Simulation summary

We ran r2SCAN on ordered Sn0.25Ge0.75(001) (C2/m, no. 12) (21.5 Å film, hydrogen-capped) (remark: doubtful) and found that its electronic DOS in a window of about ±0.2 eV centered on the Fermi energy is 0.024 states/eV per atom.

When AgCu2Sn(11-20) (P-6m2, no. 187) (6.1 Å film) is calculated with PBEsol (remark: doubtful: the cells may differ in a second way, such as a distortion that only some of them made, so their differences needn't come from the stated change), the electronic DOS in a window of about ±0.2 eV centered on the Fermi energy is 0.469 states/eV per atom.

We ran r2SCAN+rVV10 on YAuGe(11-20) (P6_3mc, no. 186) (8.8 Å film) (remark: doubtful) and found that its electronic DOS in a window of about ±0.2 eV centered on the Fermi energy is 0.240 states/eV per atom.

When HfTi2N3(10-10) (P-3m1, no. 164) (5.4 Å film) is calculated with PBE, the electronic DOS in a window of about ±0.2 eV centered on the Fermi energy is 0.527 states/eV per atom.

When Mg2Sc (P6_3/mmc, no. 194) is calculated with AM05, the electronic DOS in a window of about ±0.2 eV centered on the Fermi energy is 1.105 states/eV per atom.

When orthorhombic NiGe(100) (Pnma, no. 62) (7.9 Å film) is calculated with PBE, the electronic DOS in a window of about ±0.2 eV centered on the Fermi energy is 0.534 states/eV per atom.

When NbSSe (R3m, no. 160) is calculated with rev-vdW-DF2, the electronic DOS in a window of about ±0.2 eV centered on the Fermi energy is 0.929 states/eV per atom and the mean Fermi velocity ⟨v_F⟩ is 2.184 10⁵ m/s.

When eta-MgZn2(10-10) (4.5 Å film) is calculated with PBEsol, the electronic DOS in a window of about ±0.2 eV centered on the Fermi energy is 0.335 states/eV per atom.

When Ni3Cu3Al2(11-20) (R-3m, no. 166) (10.2 Å film) is calculated with r2SCAN+rVV10, the electronic DOS in a window of about ±0.2 eV centered on the Fermi energy is 0.533 states/eV per atom.

When Ni2Ge3 (P-3m1, no. 164) is calculated with PBE, the electronic DOS in a window of about ±0.2 eV centered on the Fermi energy is 0.547 states/eV per atom, the elastic modulus C11 is 136.9 GPa, the elastic modulus C12 is 112.2 GPa, the elastic modulus C13 is 103.4 GPa, the elastic modulus C33 is 105.7 GPa and the elastic modulus C44 is 13.75 GPa.

We ran WC on beta-MoB(001) (Cmcm, no. 63) (10.7 Å film) and found that its electronic DOS in a window of about ±0.2 eV centered on the Fermi energy is 0.620 states/eV per atom.

When PdNiSi2 (Pmn2_1, no. 31) is calculated with vdW-DF, the electronic DOS in a window of about ±0.2 eV centered on the Fermi energy is 0.333 states/eV per atom.

When PdNi(001) (C2/m, no. 12) (4.3 Å film) is calculated with PBEsol, the electronic DOS in a window of about ±0.2 eV centered on the Fermi energy is 1.658 states/eV per atom, the spin polarisation of the electronic states near the Fermi level is -69.40 % and the maximum atom-resolved spin moment is 0.835 μ_B.

When ordered TiSi0.5Ge0.5(100) (C2/m, no. 12) (6.5 Å film) is calculated with PBEsol, the electronic DOS in a window of about ±0.2 eV centered on the Fermi energy is 0.688 states/eV per atom.

When a (001) film of InP (about 14 Å thick, with Ga for the outermost In) is calculated with PBE (remark: doubtful), the electronic DOS in a window of about ±0.2 eV centered on the Fermi energy is 0.554 states/eV per atom.

When Cu3Zn(11-20) (R-3m, no. 166) (6.4 Å film) is calculated with LDA, the electronic DOS in a window of about ±0.2 eV centered on the Fermi energy is 0.370 states/eV per atom.